With DFT (r2SCAN), we obtain for S on N's site with added H near the interface of Al2O3 on GaN(0001) (Ga-face GaN(0001)/Al2O3, interface no. 1, 4.1 Å on the GaN side) (remark: one site in one model; its depth differs with its charge; not checked against measurements) a passivation reaction energy (negative if exothermic) exchanging atoms with H2 molecules (Fermi level at mid-gap of GaN) of 0.50 eV. Calculations on CF2 on an otherwise clean Ni(100) surface (adsorbed without dissociation, 1.04/nm²) with vdW-DF2 (remark: the same calculation in r2SCAN+rVV10 missed its lab check; at best metastable, as a reacted form is lower in r2SCAN+rVV10) yield an adsorption energy (negative if bound) of -2.15 eV. Calculations on a cluster of 2 Sn atoms on the bare GaAs(110) surface (prior to any reaction with the substrate) with r2SCAN+rVV10 (remark: this method missed its lab check) yield an energy of the heaped or upright form less the flat-lying form of 1.36 eV. With RPBE//r2SCAN+rVV10, we obtain for the reaction Hf(en)* + 4 F* → Hf vacancy + HfF4(en)(g) (en = ethylenediamine) at a top Hf atom (originally bonded to 6 F) on HfF4(100) (1.52 nm² surface cell) (remark: not checked against measurements) a desorption energy of the etch product of 0.86 eV. With optB88-vdW//rev-vdW-DF2, we obtain for the reaction Ru(tmm)(CO)3* → Ru(CH2C(CH)CH2)(CO)3* + H* on Al-terminated RuAl(100) precovered with 16.1 H per nm² (1.61 nm² cell, tmm: trimethylenemethane) (remark: the same calculation in rev-vdW-DF2 missed its lab check on clean surfaces' barriers) an activation barrier from the adsorbed reactant of 1.18 eV and an energy of the transition state less that on the clean surface, both relative to the gas of -0.62 eV. With DFT (r2SCAN), we obtain for the 10 non-hydroxyl O atoms (those within 4 Å of the defect) at interstitial H (charge -1; as a hydroxyl; nearest metals Ga at 2.4 Å, Ga at 2.7 Å, Ga at 2.7 Å, In at 2.7 Å and In at 2.8 Å) in amorphous indium gallium zinc oxide with an atomic ratio of In:Ga:Zn = 1:3:2 (remark: not checked against measurements; a learned potential made the glass; metals trap two of the electrons, and in HSE06 such forms are almost never as stable as charge +1; without the cell's charged background, about 0.2 eV higher per unit of positive charge) a mean initial-state O 1s binding-energy shift (relative to the same atoms without the defect) of -0.12 eV. Calculations on cleavage fracture on (210) planes in strontia in Fm-3m (for a stepped cleave in a cell measuring 5.16 by 11.54 Å) with HSE06 on r2SCAN geometries (remark: not checked against measurements; may depend on the slab's thickness) yield a relaxed work of separation (both faces together, for the lowest structure found in r2SCAN) of 1.59 J/m². With PBEsol on rescaled r2SCAN geometries, we obtain for N bound to the Ta vacancy in tantalum hemicarbide in P-3m1 (N at Ta vacancy, 5 Ta and 1 C neighbours, host C displaced off lattice sites, vacancy formation included, N2 gas and elemental Ta references) (remark: not checked against measurements) a solution energy (without zero-point energy) of 2.87 eV and a solution energy (with zero-point energy from r2SCAN) of 2.91 eV. With binary-encounter-Bethe (BEB) theory on G0W0 levels//ωB97X-D3(BJ), we obtain for gaseous MoSF2 (name: difluorosulfidomolybdenum) (remark: not checked against measurements) a total electron-impact ionization cross section at 70 eV of 10.5 Å², a total electron-impact ionization cross section at 100 eV of 10.5 Å², a total electron-impact ionization cross section at 200 eV of 8.79 Å², a total electron-impact ionization cross section at 500 eV of 5.41 Å² and a total electron-impact ionization cross section at 1000 eV of 3.35 Å². With HSE06 ΔSCF, we obtain for an O atom (bonded to 1 H at 1.00 Å, 2 In at 2.18 to 2.30 Å and 1 Al at 2.23 Å; bonded to the added H and Al; 6.7 Å into the amorphous In3GaZn2O8 from the interface) at Al on In's site with added H (charge +1; 6.9 Å into the amorphous In3GaZn2O8 from the interface) in a stack of a-Al2O3 on a-In3GaZn2O8 (remark: atoms' shifts narrowly missed their lab check; one small model of the interface) a core-level O 1s binding-energy shift (relative to the mean line inside the amorphous In3GaZn2O8 without the defect) of 1.56 eV. Calculations on the transition state for diffusion of N into the Al-terminated γ-TiAl(110) surface (indices of the four-atom cell, 1.5 N atoms/nm², between its most stable site up to 2.15 Å deep and that 2.15 to 5 Å deep) with rev-vdW-DF2 yield a largest displacement of a host atom of 0.33 Å and a strain energy of the host lattice of 0.74 eV. With RPBE//rev-vdW-DF2, we obtain for SiHCl2 on Co/Si-terminated CoSi(100) in the presence of preadsorbed CH2CHCH2 (3.4 × 10¹⁴ cm⁻²) (surface cell area 1.17 nm²) (remark: the same calculation in rev-vdW-DF2 missed its lab check on clean surfaces; the layer rearranges into a higher form than its reference, and a lower one may exist) a formation energy (against HCl(g), SiH4(g) and H2(g)) of -0.61 eV and a change in adsorption energy from the clean surface (positive if weaker) of 1.40 eV. With RPA@PBEsol//r2SCAN+rVV10, we obtain for the reaction HF(g) → HF(surface, split or whole) on hydroxylated m-ZrO2(001) (7.5 bridging OH/nm²) after adsorption of 7.5 HF/nm² (1.07 nm² surface cell) (remark: not checked against measurements; a rebuilt layer, which a real surface needn't reach) a mean reaction energy (from zero up to this coverage) of -1.27 eV. Calculations on layered hexagonal AlN doped with 8.33 cat% Y, held flat (in-plane lattice fixed to that of wurtzite (0001) at +2% biaxial strain, one Al44Y4N48 special quasirandom structure) with HSE06 on r2SCAN+rVV10 geometries (remark: not checked against measurements) yield a highest filled level relative to the wurtzite film's (aligned at the anions) of 1.21 eV and a lowest empty level relative to the wurtzite film's (aligned at the anions) of 0.27 eV. Calculations on Fe on Zr's site in free-standing monolayer 1T-ZrS2 with r2SCAN+rVV10 (remark: a lower bound, as the guest's own compounds aren't counted; not checked against measurements) yield a formation energy when neutral (Zr-rich, with Fe from bcc Fe) of 5.37 eV and a formation energy when neutral (S-rich, with Fe from bcc Fe) of 0.18 eV. With DFT (r2SCAN), we obtain for interstitial Sb (Sb_i) diffusion in wurtzite beryllia (path: the lowest for long-range travel within one plane, charge -1) (remark: not checked against measurements) a migration barrier of 1.27 eV.